DFT results

cubic InP (space group F4̄3m, cubic), in compression along [110], other stresses relaxed by r2SCAN (remark: past the first instability in r2SCAN) => compressive true stress σ_true at 14% compressive strain 17.0 GPa, compressive true stress σ_true at 16% compressive strain 20.4 GPa, compressive true stress σ_true at 18% compressive strain 23.1 GPa, compressive true stress σ_true at 19% compressive strain 23.8 GPa, compressive true stress σ_true at 20% compressive strain 23.2 GPa, compressive true stress σ_true at 20.5% compressive strain 22.4 GPa
cubic C (space group Fd3̄m, cubic), substitutional nitrogen neighboring substitutional oxygen, charge +1, C3v symmetry by r2SCAN => mean N–C distance (defect N to 3 C neighbours) 1.456 angstrom, mean O–C distance (defect O to 3 C neighbours) 1.515 angstrom, total magnetic moment (spin contribution) 0 μB
Ca5Cu2Cd (space group I4/mcm), r2SCAN structure by r²SCAN + Boltzmann transport with a constant relaxation time (remark: this method missed its lab check on Hall coefficients for a constant mean free path; a component's sign depends on the scattering that is assumed) => 295 K ordinary Hall coeff. (low field, B along a, − for electrons, + for holes) -4.61 ×10⁻¹⁰ m³/C, ordinary part of the weak-field Hall coefficient at 295 K for H//c (RH < 0 if electron-like) -2.66 ×10⁻¹⁰ m³/C, 295 K ordinary Hall coeff. (low field, avg. over directions, − for electrons, + for holes) -3.96 ×10⁻¹⁰ m³/C
the gas-phase reaction Ni(dmap)2 → Ni(dmap) + dmap, dmap: 1-dimethylamino-2-propoxide by r²SCAN-D4//PBE0-D3(BJ) (remark: not checked against measurements; a ground state's spin is unsure) => reaction enthalpy at 298 K 432.1 kJ mol⁻¹
diamond cubic Si, substitutional platinum, charge +1, spin 1/2, about C3v symmetry, nucleus: Si with 3 Si at 2.35 to 2.36 Å and 1 Pt at 2.37 Å, with the most spin by HSE06 (remark: the isotropic part lacks core polarization) => isotropic hyperfine constant a(²⁹Si) -81.1 MHz, ²⁹Si dipolar hyperfine coupling T (A∥ = a_iso + 2T) -28.9 MHz
beryllium- and zirconium-codoped wurtzite GaN, with 8.33% and 8.33% of cation sites occupied, respectively, stress-free, one quasi-random Ga40Be4Zr4N48 cell by LDA (remark: not checked against measurements) => piezoelectrically stiffened longitudinal sound velocity along the c axis 7.72 km s⁻¹
InGaZnO₄ (amorphous, low density, 5.53 g/cm³), Ga atom (bonded to 5 O at 1.83 to 2.04 Å), defect-free, quenched sample 7 by HSE06 on r²SCAN geometries (remark: such values missed their lab check; a learned potential made the glass) => ⁷¹Ga quadrupolar coupling constant C_Q 14.2 MHz
interstitial carbon impurity just beneath the (101̄0) face of ruthenium, 1.4 C atoms/nm², most stable site up to 2.15 Å deep by rev-vdW-DF2 (remark: this method missed its lab check on pure metals) => E_abs (C reference: CH₄(g) − 2 H₂(g), exothermic if < 0) 2.18 eV, E − E(C on surface) 0.74 eV
O-deficient site (V_O) with added H close to the a-HfO₂/a-InGa₃Zn₂O₈ interface, 1.4 Å into the amorphous InGa3Zn2O8 from interface 1 by HSE06 (remark: one site in one model; includes a wider rearrangement of the stack; the passivant doesn't stay bonded at the defect; not checked against measurements) => Eb(H) at constant q = +1 (vs. free H atom, Eb > 0 means bound) 3.30 eV
amorphous oxide with a metal composition of In:Ga:Zn = 5:1:6, O atom (neighbours Ga at 1.85 Å (which has 4 O), In at 2.03 Å (5 O), In at 2.18 Å (5 O); 2.85 Å from the defect) at an O vacancy holding one H (charge +1; as H on metal; the missing O was bonded to 3 In; nearest metals In at 2.1 Å, In at 2.3 Å, In at 2.6 Å, In at 2.9 Å and In at 3.3 Å) by LAK ΔSCF on r²SCAN geometries (remark: not checked against measurements; a learned potential made the glass; without the cell's charged background, about 0.2 eV higher per unit of positive charge) => O 1s core-level binding energy shift relative to the O average in the defect-free film 0.36 eV
Ga + Zr system (two neutral atoms in free space), lowest electronic state found, classical scattering by the repulsive part of the potential, by centre-of-mass energy by scalar-relativistic MP2 (remark: not checked against measurements; less sure, as one determinant describes the pair poorly) => transport cross-section σtr at E = 100 eV 4.25 Å², transport cross-section σtr at E = 300 eV 2.60 Å², transport cross-section σtr at E = 1000 eV 1.42 Å², transport cross-section σtr at E = 3000 eV 0.761 Å²
a-Al₂O₃ on a-InGaZnO₄, In atom (bonded to 5 O at 2.12 to 2.35 Å and 1 N at 2.26 Å; bonded to the added N; 1.0 Å into the amorphous InGaZnO4 from the interface) at an O vacancy with added NH (charge +2; 1.4 Å into the amorphous InGaZnO4 from the interface) in a stack by r²SCAN ΔSCF on HSE06 geometries (remark: atoms' shifts narrowly missed their lab check; one small model of the interface; includes a wider rearrangement of the stack; the passivant doesn't stay bonded at the defect) => defect-induced shift in the In 3d binding energy of the same atom 0.25 eV